Computed values

1. β-Si3N4(0001) with 6.0 OH and 6.0 NH per nm², reaction Ru(dmbd)(CO)3 → Ru(dmbd)(CO)2* + CO (Ru(dmbd)(CO)3 = tricarbonyl(2,3-dimethylbutadiene)ruthenium), 1.50 nm² cell, gas at 10 Pa: transition-state theory on r²SCAN+rVV10 (remark: not checked against measurements; the slab has a lower form; with estimated vibrations) E_A (Arrhenius) for volatile product desorption at 250 °C 0.13 eV, log10 of the prefactor of desorption of the gaseous product in s⁻¹ at 250 °C 13.2, common logarithm of k_des in s⁻¹ for the volatile product at 250 °C 12.0